Calculated properties

- SrBa6 in R-3m: DFT (r2SCAN) bulk modulus 9 GPa
- GaZnCuRu in Pmmm: DFT (r2SCAN) bulk modulus 177 GPa
- MnSb (manganese monoantimonide) in Pmma: DFT (r2SCAN) bulk modulus 44 GPa
- Al3GaO6 in R-3: DFT (r2SCAN) bulk modulus 251 GPa
- InGa2N3 in Cmc21: DFT (r2SCAN) bulk modulus 176 GPa
- AgPt5As in P4/mmm: DFT (r2SCAN) bulk modulus 207 GPa
- Al2Si2O9H4 in Cc: r2SCAN+rVV10 bulk modulus 50 GPa; vs observed: Al2Si2O9H4 (kaolinite, P1): bulk modulus = 47.9 GPa
- K2BiWO8P in Ibca: DFT (r2SCAN) bulk modulus 53 GPa
- NbTi4Te8 in C2/m: r2SCAN+rVV10 bulk modulus 52 GPa
- Fe3Si in Pm-3m: DFT (r2SCAN) bulk modulus 169 GPa
- OsSbS in P2_1/c: DFT (r2SCAN) bulk modulus 160 GPa
- InPdGe in F-43m: DFT (r2SCAN) bulk modulus 99 GPa
- C2H9Cl2NNiO4 in P21: r2SCAN+U+rVV10 bulk modulus 31 GPa
- BaMo2P4O14 in C2/c: r2SCAN+U bulk modulus 62 GPa
- Tm(OH)2Cl in P21/m: r2SCAN+rVV10 bulk modulus 65 GPa
- In9Y2La in P4/mmm: DFT (r2SCAN) bulk modulus 58 GPa
- CuGa4Al in I4/mcm: DFT (r2SCAN) bulk modulus 81 GPa
- RuV8 in I4/mmm: DFT (r2SCAN) bulk modulus 213 GPa
- CoCrCaP2 in I-4m2: DFT (r2SCAN) bulk modulus 65 GPa
- Ir2Rh2FeY2B4 in Fmmm: DFT (r2SCAN) bulk modulus 208 GPa
- Cu3Fe in P4/mmm: DFT (r2SCAN) bulk modulus 161 GPa
- ZnLaF5 in C2/c: DFT (r2SCAN) bulk modulus 82 GPa
- CH2HgN5 in P2_1/c: r2SCAN+rVV10 bulk modulus 30 GPa
- Pt3LaAs in P4/nmm: DFT (r2SCAN) bulk modulus 153 GPa
- LaBa2AsO6 in Fm-3m: DFT (r2SCAN) bulk modulus 140 GPa
- La5Ir3Al2 in I213: DFT (r2SCAN) bulk modulus 74 GPa
- PtNiSi2 in P2_1/m: DFT (r2SCAN) bulk modulus 188 GPa
- rock-salt sodium fluoride: DFT (r2SCAN) bulk modulus 54 GPa; vs observed: bulk modulus = 48.3 GPa (rock salt, single crystal, 298 K, adiabatic, from single-crystal elastic constants, ultrasonic pulse)
- GaInCu2S4 in I-4: DFT (r2SCAN) bulk modulus 79 GPa
- UBa2K3S6 in C2/m: r2SCAN+rVV10 bulk modulus 33 GPa
- Ir4RhY2Ge3 in P-4m2: DFT (r2SCAN) bulk modulus 184 GPa
- CaGeP in P4/nmm: DFT (r2SCAN) bulk modulus 53 GPa